Computed values

1. magnesium copper oxide MgCuO2 (P2_1/m, No. 11), Ga_Cu (site 2 of 2), 1 out of 8: PBEsol substitution energy -2.79 eV
2. KMgBi, (100) film, about 7 Å thick (on the ordered crystal's own axes): HSE06 computed band gap 0.83 eV
3. indium gallium selenide InGa3Se4 (P3m1, No. 156), with -1% equibiaxial strain applied parallel to (0001): PBE+D3(BJ) computed widest gap near the Fermi level 0.756 eV, computed gap between filled and empty levels 0.756 eV
4. NbSiC2, (11-20)-oriented film, around 8 angstroms thick, outermost niobium swapped out for tantalum: PBEsol mean distance to the nearest neighbour 1.900 Å, height between the outermost atoms 6.520 Å, distance from a replaced site to the nearest atom of the rest of the film 1.993 Å
5. A15 Nb3Al (Pm-3n): PBEsol lattice constant a 5.140 Å [experimental value: a = 5.184 Å (Cr3Si type)]
6. Bi2Sb4TeSe8, 2D sheet: HSE06 electron affinity 4.87 eV
7. α-tin, (0 0 1) slab, d_slab = 13.1 Å, hydrogen termination: PBEsol ionization potential 4.64 eV
8. Ba2CaB2O6 (C2/m), (100) surface, 4.2 Å film: PBEsol surface energy 0.93 J/m²